Within RPBE//rev-vdW-DF2, the CH2CH* + O* → C2H2* + OH* step on the (211) surface of Rh (remark: not checked against measurements) is found to have a surface reaction energy ΔE, each adsorbate in its own cell of -0.25 eV.
Within RPBE//rev-vdW-DF2, the reaction CH2CH2CHC* → CHCH2CHC* + H* on Ir(211) (remark: not checked against measurements) is found to have a surface reaction energy ΔE, each adsorbate in its own cell of -0.23 eV.
Within optB88-vdW//r2SCAN+rVV10, the reaction HfCl4 → HfCl3* + Cl* on hydroxylated wurtzite ZnO(0001) (5.6 bridging OH/nm²) (1.08 nm² cell) (remark: not checked against measurements; the polar slab has an unscreened field) is found to have a ΔE_rxn (separated reactants → adsorbed products) of -3.25 eV.
The reaction [C5H9O2]* + MoCl5 → Cl* + [C5H9O2]MoCl4 at a full inhibitor layer of pivalic acid (bound by tBuCOOH + OH* → C5H9O2* + H2O; 2.8 per nm²) on a-SiO2 with an OH site density of 4.1 sites/nm² (1.45 nm² cell) was studied in HSE06-D3(BJ)//r2SCAN+rVV10 (remark: not checked against measurements; one patch of a glass that a learned potential made; the slab has a lower form), where its ΔE_rxn (separated reactants → adsorbed products) equals -0.76 eV and its ΔE, separated reactants → separated products equals -0.07 eV.
SiClCH3* → SiCH3* + Cl* on the Si-terminated NbSi2(10-12) surface was studied in optB88-vdW//rev-vdW-DF2 (remark: not checked against measurements), where its surface reaction energy ΔE, each adsorbate in its own cell equals -0.76 eV.
Within RPBE//rev-vdW-DF2, Al(C2H5)2Br* → Al(C2H5)2* + Br* on the Al-terminated Al3Ta(110) surface (remark: this method puts whole depositions too far uphill) is found to have a surface reaction energy ΔE, each adsorbate in its own cell of 0.17 eV.
bond cleavage in MoOBr2* yielding MoBr2* and O* on the Mo/N-terminated (001) facet of β-phase Mo2N was studied in RPBE//rev-vdW-DF2 (remark: this method puts whole depositions too far uphill), where its surface reaction energy ΔE, each adsorbate in its own cell equals 0.32 eV.
The reaction Cl* + H* → HCl(g) (recombinative desorption) at two bonded surface atoms (Ge-Cl and Ge-H) on otherwise hydrogen-covered germanium (110) surface (1.36 nm² cell) was studied in r2SCAN+rVV10 (remark: not checked against measurements), where its reaction energy with products at infinite separation equals 2.13 eV, its energy of reaction to the adsorbed products (desorption not included) equals 1.86 eV and its E_des (product) equals 0.27 eV.
Within optB88-vdW//rev-vdW-DF2, the reaction CH2* + O* → CH* + OH* on Pt(111) (remark: not checked against measurements) is found to have a surface reaction energy ΔE, each adsorbate in its own cell of -0.54 eV.
Within r2SCAN+rVV10//rev-vdW-DF2, the AlH(CH3)2Br* + ScBr2* → Al(CH3)2Br* + ScHBr2* step on the (111) surface of Al3Sc with mixed Al/Sc termination (remark: this method puts whole depositions too far uphill) is found to have a surface reaction energy ΔE, each adsorbate in its own cell of -0.15 eV.
Within RPBE//rev-vdW-DF2, the reaction Al(CH3CH(CH2)CH3)(Me-amd)* → Al(CH3CH(CH2)CH3)* + Me-amd* on Al-terminated RuAl(100) (Me-amd: N,N'-dimethylacetamidinate) (remark: this method puts whole depositions too far uphill) is found to have a surface reaction energy ΔE, each adsorbate in its own cell of 0.09 eV.
The reaction C2H3O2* + H* → AcOH at a full inhibitor layer of acetic acid (bound by AcOH + OH* → C2H3O2* + H2O; 3.4 per nm²) on native oxide of tungsten, modeled as amorphous WO3 with 4.1 OH per nm² (1.46 nm² cell) was studied in r2SCAN+rVV10 (remark: this method missed its lab check on layers' densities and losses; one patch of a glass that a learned potential made), where its reaction energy ΔE, products in the adsorbed state equals 0.64 eV, its reaction energy with products at infinite separation equals 1.48 eV and its byproduct desorption energy, E_des equals 0.85 eV.
the reaction Ir(cyclo[CCH2CH2CHCHCH2CH2CH])* → Ir* + cyclo[CCH2CH2CHCHCH2CH2CH]* on Si-terminated IrSi(011) (axes b < a < c) was studied in rev-vdW-DF2 (remark: this method puts whole depositions too far uphill), where its surface reaction energy ΔE, each adsorbate in its own cell equals 1.58 eV.
Within rev-vdW-DF2, the reaction MoF5* + Si* → MoF4* + SiF* on Si-terminated Mo3Si(110) (remark: this method puts whole depositions too far uphill; a bond is so stretched that an adsorbate may be little more than its pieces) is found to have a surface reaction energy ΔE, each adsorbate in its own cell of -0.64 eV.
The reaction HfCp2Me2 → Hf(C5H5)2Me* + Me* (HfCp2Me2 = bis(cyclopentadienyl)dimethylhafnium) at a full inhibitor layer of ethanol (bound by EtOH → C2H5O* + ½ H2; 6.7 per nm²), less one molecule per cell, on bare W(110) (1.48 nm² cell) was studied in rev-vdW-DF2//r2SCAN+rVV10 (remark: not checked against measurements; a product has no bond to the surface, and might desorb; the reference layer relaxed to a lower form), where its ΔE_rxn (separated reactants → adsorbed products) equals 0.70 eV.
the reaction CHOH* → HCO* + H* on Al/Ir-terminated IrAl(110) was studied in rev-vdW-DF2 (remark: not checked against measurements), where its surface reaction energy ΔE, each adsorbate in its own cell equals -0.62 eV.
The reaction [O]* + MoCp2H2 → H* + [O]MoH(C5H5)2 (MoCp2H2 = bis(cyclopentadienyl)dihydridomolybdenum) at a full inhibitor layer of acetic acid (bound by AcOH → C2H3O* + O* + ½ H2; 3.9 per nm²), less one molecule per cell, on bare Mo(110) (1.54 nm² cell) was studied in r2SCAN+rVV10 (remark: not checked against measurements), where its ΔE, separated reactants → separated products equals 2.50 eV.
[Al(N(CH3)2)2(acac)](ad) → [Al(N(CH3)2)(acac)](ad) + N(CH3)2(ad) on RhAl(110) (Al/Rh termination) (acac: acetylacetonate) was studied in rev-vdW-DF2 (remark: this method puts whole depositions too far uphill), where its surface reaction energy ΔE, each adsorbate in its own cell equals -0.38 eV.
Within r2SCAN+rVV10, the reaction Zr-O + HCl → Zr-Cl + H-O of one molecule with one Zr-O bond in amorphous ZrO2 (at one 2.18 Å bond picked as typical, with the attacked Zr bonded to 7 O, and the leaving O to 3 Zr at angles of 102° and 103° to the bond) (remark: this method missed its lab check on reaction energies; a learned potential made the glass; other bonds change too; the search is unsure in glasses with a metal; the molecule splits at another bond first; the attacked bond doesn't fully break) is found to have an E(product) − E(empty glass) − E(free molecule) of 0.92 eV.
Within optB88-vdW//r2SCAN+rVV10, the reaction Si-H* + Hf(MeCp)2Me(OMe) → Si-Me* + HfH(MeCp)2(OMe) (Hf(MeCp)2Me(OMe) = methoxo(methyl)bis(methylcyclopentadienyl)hafnium) on Si(100)-(2×1):H with one H per dimer atom (1.18 nm² cell) (remark: not checked against measurements) is found to have a ΔE_rxn (separated reactants → adsorbed products) of -1.05 eV, a ΔE, separated reactants → separated products of -0.26 eV and a byproduct desorption energy, E_des of 0.79 eV.
Within r2SCAN+rVV10//rev-vdW-DF2, the reaction H2* → 2 H* on Al-terminated θ-CuAl2(001) precovered with 8.2 CH3 per nm² (1.46 nm² cell) (remark: not checked against measurements) is found to have a surface reaction energy ΔE, each adsorbate in its own cell of -0.25 eV.
Within optB88-vdW//rev-vdW-DF2, the reaction CH3C(C)C(CH2)CH2* + O* → CH3C(C)C(CH)CH2* + OH* on Ru(10-15) (remark: not checked against measurements) is found to have a surface reaction energy ΔE, each adsorbate in its own cell of 0.80 eV.
Within r2SCAN on r2SCAN+rVV10 geometries, the reaction Si-O + NH3 → Si-NH2 + H-O of one molecule with one Si-O bond in Si4O5N2 (amorphous) (lowest found in a search over such bonds) (remark: the same calculation in r2SCAN+rVV10 missed its lab check on reaction energies; a learned potential made the glass) is found to have an E(product) − E(empty glass) − E(free molecule) of -0.38 eV.
Within rev-vdW-DF2, the reaction ZrBr4* → ZrBr3* + Br* on Si-terminated ZrSi2(021) (axes c < a < b) (remark: this method puts whole depositions too far uphill) is found to have a surface reaction energy ΔE, each adsorbate in its own cell of -0.87 eV.
Within rev-vdW-DF2//r2SCAN+rVV10, the etch step (*Si)2(*SiF)GeF + F(g) → (*Si)2GeF2 + *SiF• (F• breaking the Ge-Si dimer bond, from the Ge side) on Si0.5Ge0.5(100) (2×1) reconstruction with one F on each atom of the dimers (at a site where one Ge atom starts bonded to F at 1.74, Si at 2.40, Si at 2.41, Si at 2.46 Å, 1.22 nm² cell) (remark: not checked against measurements; one random arrangement of the alloy) is found to have a ΔE_rxn (separated reactants → product) of -3.34 eV.
The reaction O-H* + MoO2Br2 → O-MoO2Br* + HBr on amorphous TiO2 with 4.1 OH per nm² (1.46 nm² cell) was studied in optB88-vdW//r2SCAN+rVV10 (remark: not checked against measurements; one patch of a glass that a learned potential made), where its ΔE_rxn (separated reactants → adsorbed products) equals -0.96 eV, its ΔE, separated reactants → separated products equals -0.47 eV and its byproduct desorption energy, E_des equals 0.49 eV.
Within HSE06-D3(BJ)//r2SCAN+rVV10, the reaction O-H* + Hf(NMe2)4 → O-Hf(NMe2)3* + HNMe2 (Hf(NMe2)4 = tetrakis(dimethylamido)hafnium) at a full inhibitor layer of (diethylamino)trimethylsilane (bound by SiMe3(NEt2) + H* → SiC3H9* + C4H11N; 2.5 per nm²) on a-HfO2 with an OH site density of 6.7 sites/nm² (1.19 nm² cell) (remark: not checked against measurements; a surface atom is drawn up, over an unknown barrier; one patch of a glass that a learned potential made) is found to have a ΔE_rxn (separated reactants → adsorbed products) of -0.59 eV and a ΔE, separated reactants → separated products of -0.23 eV.
SiH2Br(a) → SiHBr(a) + H(a) on the Si-terminated (111) face of TiSi2, Strukturbericht C54 was studied in RPBE//rev-vdW-DF2 (remark: not checked against measurements), where its surface reaction energy ΔE, each adsorbate in its own cell equals -0.21 eV.
Ta(NH)I5(a) + H(a) → Ta(NH)I4(a) + HI(a) on an ε-TaN(10-11) slab terminated by N atoms was studied in RPBE//rev-vdW-DF2 (remark: this method puts whole depositions too far uphill; a pose with a barely broken bond is lower), where its surface reaction energy ΔE, each adsorbate in its own cell equals -1.25 eV.
The reaction N-H* + Ru(EtCp)2 → N-Ru(EtCp)* + EtCpH (Ru(EtCp)2 = bis(ethylcyclopentadienyl)ruthenium) at a full inhibitor layer of butylamine (bound by BuNH2 → C4H11N*; 1.7 per nm²), less one molecule per cell, on non-crystalline Si3N4 with 4.3 surface NH2 and 4.3 surface NH per square nanometer (1.16 nm² cell) was studied in ωB97M-V//r2SCAN+rVV10 (remark: not checked against measurements; its edge-sharing tetrahedra may be unusually reactive; one patch of a glass that a learned potential made; the slab has a lower form), where its ΔE_rxn (separated reactants → adsorbed products) equals 1.37 eV.
Within optB88-vdW//rev-vdW-DF2, cyclo[CCHCHCHCHCH]* -> CHCHCHCHCHC* on N/Ti-terminated TiN(100) (remark: not checked against measurements) is found to have a surface reaction energy ΔE, each adsorbate in its own cell of 1.91 eV.
Within rev-vdW-DF2, the reaction CH3CH* → CH3* + CH* on Ru/Si-terminated CsCl-type RuSi(110) (remark: not checked against measurements) is found to have a surface reaction energy ΔE, each adsorbate in its own cell of 0.33 eV.